crystal  space group  system  theory  remark  ²⁹Si principal hyperfine coupling constant (smallest in magnitude) [MHz]  median-magnitude eigenvalue of A(²⁹Si) [MHz]  silicon-29 hyperfine interaction along the principal axis of strongest coupling [MHz]
4H-SiC  No. 186  pair made of beryllium replacing silicon and gallium replacing silicon (Be(Si)–Ga(Si)), 4H polytype, charge 0, spin 1/2, on the hexagonal site of Si and the hexagonal site of Si, about C1 symmetry, nucleus: Si with 4 C at 1.85 to 1.91 Å, 1.87 Å from the atom with the most spin  DFT-HSE06  not fully relaxed; probably depends on the cell's size; the isotropic part lacks core polarization  17.6  20.4  21.4